Computed values

Task: estimate the DFT-r2SCAN result for Nb5B6 (Cmmm) (with the a axis shorter than b) (remark: not checked against measurements).
Answer: electron-phonon coupling constant λ 0.331, transport electron-phonon coupling constant λ_tr (along a) 0.327, transport electron-phonon coupling constant λ_tr (along b) 0.342, transport electron-phonon coupling constant λ_tr (along c) 0.342 and logarithmic average phonon energy ω_log 36.0 meV